DFT results

crystal; system; theory; remark; result
SiOCH model surface of methylated a-SiO₂ (2.8 Si-CH₃/nm², 1.4 OH/nm²); "reaction C5HF6O2* + H2 → Hhfac + H* at a full inhibitor layer of hexafluoroacetylacetone (enol) (bound by Hhfac + OH* → C5HO2F6* + H2O; 0.7 per nm²), 1.45 nm² surface unit cell"; optB88-vdW//r2SCAN+rVV10; "r2SCAN+rVV10 missed its lab check on layers' densities and losses; one patch of a glass that a learned potential made; the slab may have a lower form"; "activation barrier (from the adsorbed state) 1.69 eV; transition-state energy (relative to the separated reactants) 1.62 eV; reaction energy (from the separated reactants to the adsorbed products) 0.28 eV; reaction energy (from the separated reactants to the separated products) 1.09 eV; desorption energy of the gaseous product 0.80 eV"
chlorine-covered silicon (001)-2×1 surface containing rebonded SB steps; "reaction PH3(g) + Cl* → PH2* + HCl(g) (exchange with a surface group; the two bonds swap partners) at a surface Si atom that is rebonded to a step, surface cell area 4.73 nm²"; r2SCAN+rVV10; "not checked against measurements; a higher saddle may lie on the way; the saddle covers only a later part of the step"; "activation barrier (from the adsorbed state) 0.97 eV; transition-state energy (relative to the separated reactants) 0.67 eV; reverse barrier (from the adsorbed products) 0.10 eV"